Simulation summary

Calculations on the SrMnO3 (100)/TiO2 (112) [I4_1/amd] heterojunction with r²SCAN+rVV10 with HSE06 band edges yield a valence offset (film less substrate) of 0.63 eV and a conduction offset (film less substrate) of -1.02 eV.

Calculations on I4/mcm CuAl2(101) on Pnma Ca2Ge(100) with r²SCAN+rVV10 yield a shortest distance across of 2.46 Å and an interface dipole of 2.77 eV.

With r²SCAN+rVV10, we obtain for the SrF2 (111)/CaSe (100) interface a work of separation of 0.47 J/m², a shortest distance across of 2.25 Å and an interface dipole of -0.77 eV.

With r²SCAN+rVV10, we obtain for the ZrSiO4 (100)/Bi2O2Se (101) interface a work of separation of 0.33 J/m², a shortest distance across of 2.72 Å and an interface dipole of -0.01 eV.

With r²SCAN+rVV10, we obtain for the ZnCl2 (010)/AlGaAs2 (001) [zincblende (100)] interface a work of separation of 0.69 J/m², a shortest distance across of 2.14 Å and an interface dipole of 0.97 eV.

With r²SCAN with HSE06 band edges, we obtain for an AuGa contact to InGaP2 (110) (remark: this method failed its lab check) an electron barrier of 1.10 eV and a hole barrier of 0.63 eV.

With DFT (r2SCAN), we obtain for Cl interstitial at the C54-TiSi2(311)/Si(111) interface (0.43 × 10¹⁴ atoms per square centimeter) (remark: another sort of site lies lower; an idealized interface; this method failed its lab check) a shift of the electron barrier (doped less clean) of 0.02 eV.

Calculations on the TiAl (101)/YAlO3 (010) interface with r²SCAN+rVV10 yield a spacing of 1.59 Å.

With r²SCAN+rVV10 with HSE06 band edges, we obtain for Cu2ZnGeSe4 (001) with a ScGe2 (010) overlayer (remark: this method failed a lab check: a barrier's change between two metals on one substrate) an electron barrier of -0.07 eV and a hole barrier of 0.86 eV.

Calculations on the CuCl (110)/BeSe (110) heterojunction with r²SCAN+rVV10 with dielectric-dependent hybrid r²SCAN band edges (remark: this method missed its lab check) yield a valence offset (film less substrate) of -0.17 eV and a conduction offset (film less substrate) of -1.03 eV.

Calculations on an YIr2 contact to c-BN (001) with DFT (r2SCAN) yield an interface energy of 3.43 J/m².

Calculations on C2/c Nb2O5(100) on Cmc21 Ge2ON2(110) with r²SCAN+rVV10 yield a work of separation of 2.01 J/m², a shortest distance across of 1.81 Å and an interface dipole of 0.36 eV.

Calculations on the a-ZrO2–W3Fe interface with DFT (r2SCAN) (remark: a learned potential made the glass) yield a work function of the parted electrode of 4.295 eV and a unrelaxed work of separation of 3.181 J/m².

Calculations on the a-ZrO2–Ni3Cr interface with DFT (r2SCAN) (remark: a learned potential made the glass; this method failed a lab check: effective work function on HfO₂) yield an effective work function of 4.398 eV.

Calculations on the junction between AlxGa1−xSb (x = 0.125) and GaSb on a (001) InAs0.875P0.125 substrate with HSE06 + SOC yield an electron barrier from the first layer into the second of -0.068 eV, a hole barrier from the first layer into the second of -0.054 eV, a calculated first layer's gap of 0.748 eV and a calculated second layer's gap of 0.627 eV.

Calculations on the junction between GaSb and InxAl1−xSb (x = 0.1875) on a (001) In0.1875Al0.8125Sb substrate with HSE06 + SOC yield an electron barrier from the first layer into the second of 0.717 eV, a hole barrier from the first layer into the second of 0.461 eV, a calculated first layer's gap of 0.305 eV and a calculated second layer's gap of 1.482 eV.